Fe3TcO6 in P1 by r²SCAN+U → average volume per atom 10.5 Å3/atom